According to PBEsol, the (110) face of vanadium (V) (space group Im-3m) (6.4-Å-thick slab) (remark: doubtful: it includes the strain energy of another functional's geometry) has a γ_surf of 2.69 J/m². Experimentally, V (bcc, Im-3m) has a mean surface energy of 2.5 J/m². According to PBE, the (100) surface of SiO2 (space group Pna21) (10.2 Å film) (remark: doubtful: it includes the strain energy of another functional's geometry) has a γ_surf of 1.99 J/m². Experimentally, SiO2 (amorphous) has a mean surface energy of 0.26 J/m² (siloxane (Si-O-Si) surface). According to LDA, h-TiAl2 (100) (9.8-Å-thick slab) (remark: doubtful: it includes the strain energy of another functional's geometry) has a γ_surf of 2.00 J/m². According to PBE, the (100) surface of HfTiO4 (space group P-421m) (9.3 Å film) (remark: doubtful: it includes the strain energy of another functional's geometry) has a γ_surf of 0.84 J/m². At the r2SCAN+rVV10 level, Co3NiSi2 (010) (space group P2_1/m) (7.3-Å-thick slab) (remark: doubtful: it includes the strain energy of another functional's geometry) shows a γ_surf of 2.89 J/m². According to PBEsol, the (110) surface of Hg2SSe (space group Pmc21) (3.7 Å film) has a γ_surf of 0.15 J/m². According to revPBE, InGaNAs (11-20) (space group P3m1) (3.7-Å-thick slab) (remark: doubtful: it includes the strain energy of another functional's geometry) has a γ_surf of -0.05 J/m². According to PBE, the (100) surface of GeC3 (space group Imm2) (5.7 Å film) (remark: doubtful: it includes the strain energy of another functional's geometry) has a γ_surf of 0.74 J/m². At the PBE level, the (001) surface of Mg2Zn (space group C2/c) (12.5 Å film) shows a γ_surf of 0.58 J/m². At the PBE level, the (100) face of silver (Ag) (space group C2/m) (8.8-Å-thick slab) shows a γ_surf of 0.89 J/m². In the lab, Ag (Fm-3m) shows a mean surface energy of 1.14 J/m² (crystal-vapor). According to PBE, LiPdGa2 (110) (space group Fm-3m) (6.6-Å-thick slab) has a γ_surf of 0.76 J/m². At the MACE-MPA-0 (machine-learned potential) level, Li2BiNbO6 (11-20) (space group R-3) (5.1-Å-thick slab) shows a γ_surf of 0.67 J/m². According to PBEsol, the (001) surface of W2MoSi6 (space group C222) (13.2 Å film) has a γ_surf of 2.26 J/m². At the PBE level, K2Au2GeSe4 (010) (space group Fddd) (7.0-Å-thick slab) shows a γ_surf of 0.14 J/m². At the PET-OMat-S (machine-learned potential) level, the (001) face of cadmium chloride (CdCl2) (space group Pnnm) (9.7-Å-thick slab) shows a γ_surf of 0.29 J/m². At the PBE level, TaNi2 (110) (space group I4/mmm) (9.0-Å-thick slab) shows a γ_surf of 2.11 J/m². At the PBE+D3(BJ) level, SrLa (11-20) (space group P-6m2) (11.6-Å-thick slab) (remark: doubtful: it includes the strain energy of another functional's geometry) shows a γ_surf of 0.71 J/m². At the PBEsol level, the (110) face of aluminum nitride (AlN) (space group F-43m) (4.6-Å-thick slab) shows a γ_surf of 2.51 J/m². According to MACE-MPA-0+D3(BJ) (machine-learned potential), orthorhombic calcium chloride (010) (space group Pnnm) (12.8-Å-thick slab) has a γ_surf of 0.39 J/m². According to PBEsol, Zn2SSe (010) (space group Pmc2_1) (20.2-Å-thick slab) has a γ_surf of 0.40 J/m². At the PET-OMat-S (machine-learned potential) level, FeSi-type manganese monosilicide (001) (9.0-Å-thick slab) shows a γ_surf of 2.06 J/m². According to PET-OMat-S (machine-learned potential), body-centered cubic strontium (001) (11.7-Å-thick slab) has a γ_surf of 0.29 J/m². At the PET-MAD-S 1.6 (machine-learned potential) level, ZrCuSiAs (100) (space group P4/nmm) (5.5-Å-thick slab) shows a γ_surf of 1.84 J/m². According to PBEsol, the (10-10) surface of L11 CoPt (space group R-3m) (3.8 Å film) has a γ_surf of 2.28 J/m². According to PBE, the (001) face of rhenium ditelluride (ReTe2) (space group Pa-3) (9.8-Å-thick slab) has a γ_surf of 0.51 J/m². According to PBEsol, CoNiSi4 (001) (space group C2/m) (12.9-Å-thick slab) has a γ_surf of 2.02 J/m². At the MEAM (force field) level, CoFe2 (010) (space group Cmmm) (11.8-Å-thick slab) shows a γ_surf of 2.38 J/m². At the PBE+D3 level, the (11-20) surface of K4ZnP2 (space group R-3m) (8.5 Å film) (remark: doubtful: it includes the strain energy of another functional's geometry) shows a γ_surf of 0.42 J/m². According to PET-OMAD-S+D3(BJ) (machine-learned potential), InGaAlN3 (11-20) (space group P3m1) (9.8-Å-thick slab) has a γ_surf of 1.98 J/m². At the r2SCAN+D3(BJ) level, the (11-20) surface of Al2CS (space group R3m) (13.8 Å film) (remark: doubtful: it includes the strain energy of another functional's geometry) shows a γ_surf of 1.44 J/m². According to PBEsol, the (110) face of indium antimonide (InSb) (13.9-Å-thick slab) has a γ_surf of 0.45 J/m². At the PBEsol level, tetragonal diplatinum silicide (100) (11.9-Å-thick slab) (remark: doubtful: it includes the strain energy of another functional's geometry) shows a γ_surf of 1.82 J/m².